Simulation summary

compound; system; functional; remark; electronic reaction energy [eV]; reaction free energy with each gas at 1 bar (200 °C) [eV]; reaction free energy with each gas at 1 bar (300 °C) [eV]; reaction free energy with each gas at 1 bar (400 °C) [eV]
reaction CoCp(CO)2(g) + 2 Al(C2H5)3(g) → CoAl(s) + AlCp(g) + 4 C2H4(g) + 2 C2H6(g) + 2 CO(g) + H2(g); -; rev-vdW-DF2; this method missed its lab check, putting depositions too far uphill; 3.30; -1.51; -2.40; -3.28
reaction Cu(hfac)(cod)(g) + 1/2 H2(g) → Cu(s) + Hhfac(g) + cod(g); Hhfac: hexafluoroacetylacetone (enol), cod: 1,5-cyclooctadiene, hfac: hexafluoroacetylacetonate; optB88-vdW//rev-vdW-DF2; this method missed its lab check, putting depositions too far uphill; 0.11; -0.37; -0.48; -0.58
reaction Ru(dmbd)(CO)3(g) + 12 H2O(g) → Ru(s) + 6 CO2(g) + 3 CO(g) + 17 H2(g); dmbd: 2,3-dimethylbutadiene; RPBE//rev-vdW-DF2; this method missed its lab check, putting depositions too far uphill; 8.07; -2.18; -3.65; -5.17
reaction Ni(iPr-amd)2(g) → Ni(s) + 2 CH3CH(CH3)NCHCH3(g) + 2 C2H2(g) + 2 HCN(g) + 3 H2(g); iPr-amd: N,N'-diisopropylacetamidinate; optB88-vdW//rev-vdW-DF2; this method missed its lab check, putting depositions too far uphill; 9.33; 2.21; 0.97; -0.27
reaction 3 HfI4(g) + 4 NH3(g) → Hf3N4(s) + 12 HI(g); -; rev-vdW-DF2; this method missed its lab check, putting depositions too far uphill; 6.26; 2.20; 1.67; 1.13
the reaction 3 Mo((CH3)3CN)2(N(CH3)2)2(g) + 5 SiCl4(g) → Mo3Si(s) + 6 CH3C(CH2)CH3(g) + 6 CH3NCH2(g) + 4 SiCl2(g) + 3 N2(g) + 12 HCl(g); -; optB88-vdW//rev-vdW-DF2; this method missed its lab check, putting depositions too far uphill; 26.26; 6.68; 3.11; -0.46
net deposition reaction of TiSi₂(s) from Ti(N(CH₃)₂)4(g) and 2 SiH₂Cl₂(g), releasing 2 HN(CH₃)₂(g), 2 CH₃NCH₂(g) and 4 HCl(g); -; RPBE//rev-vdW-DF2; this method missed its lab check, putting depositions too far uphill; 4.57; 1.15; 0.48; -0.19
overall reaction HfBr₄(g) + 4 SiH₂Cl₂(g) = HfSi₂(s) + 2 SiBr₂(g) + 8 HCl(g); -; r2SCAN+rVV10//rev-vdW-DF2; this method missed its lab check, putting depositions too far uphill; 10.50; 7.20; 6.56; 5.92
reaction 1/2 Co2(CO)8(g) + 4 N2O(g) → Co(s) + 4 CO2(g) + 4 N2(g); -; r2SCAN+rVV10//rev-vdW-DF2; this method missed its lab check, putting depositions too far uphill; -11.38; -13.70; -14.15; -14.60